First-principles data

HSE06 ΔSCF on r2SCAN geometries predicts that a F–C defect pair (F_O–C_Si) in alpha-quartz SiO2 (space group P3_221, no. 154) (charge +1, atom: F with 1 Si at 1.60 Å, part of the defect) (remark: such values missed their lab check, which had only other elements) has a F 1s XPS chemical shift vs. F on the O site (q = +1) of -2.80 eV.